Calculated properties

Within rev-vdW-DF2, CH3CH(CH3)OH adsorbed on Ir(111) precovered with 7.8 Cl per nm² (1.03 nm² cell) (remark: the layer rearranges into a higher form than its reference, and a lower one may exist; the search may have missed a lower arrangement of the layer) is found to have a shortest bond from adsorbate O to surface Ir of 2.16 Å, a C-C bond length within the adsorbate of 1.52 Å and a C-O bond length within the adsorbate of 1.47 Å.